Computed values

crystal  symmetry  case  theory  remark  energy of substitution [eV]
ordered InP0.5As0.5  Cm  C substitutional on P (site 1 of 4), 1 in every 8 substituted  GGA-PBEsol  doubtful: it relaxed to a cell whose proportions differ from the given one's by over 8%  3.21
gamma-CuTi-type TiAg  -  Sn substitutional on Ag, 1 in every 16 substituted  r2SCAN+SOC  -  -0.15
Fr2ZnTe2  C2/c  As substitutional on Te, 1 in every 12 substituted  HSE06 hybrid DFT  -  2.00
Ta3W4Cr  P4/mmm  Mo substituting for W (14-fold site), 1 in 16  SCAN+rVV10  doubtful: it includes the strain energy of another functional's geometry  -0.07